With DFT (PBEsol), we obtain for orthorhombic Li₄BaMgSi₂ (Pmm2) a lattice constant a of 4.478 Å, a lattice constant b of 6.255 Å, a lattice constant c of 5.842 Å, a density of 2.492 g/cm³, a mean distance to the nearest neighbour of 2.698 Å and a shortest distance from Mg to its first shell of neighbours of 2.869 Å. With r2SCAN meta-GGA, we obtain for SrAl2PbO6 (P4/mmm) (at 2 GPa) a lattice constant a of 3.773 Å, a lattice constant c of 7.447 Å, a density of 6.965 g/cm³, a mean distance to the nearest neighbour of 2.026 Å and a mean distance from the Al site to its 6 nearest neighbours of 1.879 Å. Calculations on trigonal Al₃P₂As (P3m1) (uniaxially strained by +1.5% along [11̄00]) with DFT (PBE) yield a lattice constant a of 3.977 Å, a lattice constant c of 19.36 Å, a density of 2.754 g/cm³, a mean distance to the nearest neighbour of 2.409 Å, a shortest distance from As to its first shell of neighbours of 2.443 Å and a longest distance from As to its first shell of neighbours of 2.484 Å. Calculations on layered hexagonal ScN (uniaxially strained by -1% along [0001]) with DFT (PBEsol) yield a lattice constant a of 3.699 Å, a lattice constant c of 4.408 Å, a density of 3.748 g/cm³, a mean distance to the nearest neighbour of 2.136 Å, a shortest distance from Sc to its first shell of neighbours of 2.136 Å and a longest distance from Sc to its first shell of neighbours of 2.204 Å. Experiment gives unstrained ScN (cubic, Fm-3m) a density of 4.21 g/cm³ (theoretical density).